DFT results

an antiparallel bilayer of HfSe2 sliding from AbC AcB to AbC BaC stacking (under a vertical pressure of 2 GPa, sites lettered from the bottom, anions in capitals) was studied in r2SCAN+rVV10 (remark: not checked against measurements), where its FK-model line energy of a shear stacking boundary equals 0.928 eV/nm, its EDW (tensile wall, FK model) equals 1.452 eV/nm and its width of a tensile stacking boundary according to the Frenkel-Kontorova model equals 5.27 nm. Within rev-vdW-DF2, bilayer α-In₂Se₃ (tetrahedral sides facing away from each other) sliding from AbBcA BaCcB to AbBcA CbAaC stacking (biaxial strain of +4%, stacking sequence read from the bottom up, capital letters denote anions) (remark: not checked against measurements; rough, as the gap is nearly or fully closed; sensitive to the choice of valence shells) is found to have a FK-model line energy of a shear stacking boundary of 0.684 eV/nm, an EDW (tensile wall, FK model) of 1.222 eV/nm and a width of a tensile stacking boundary according to the Frenkel-Kontorova model of 4.74 nm.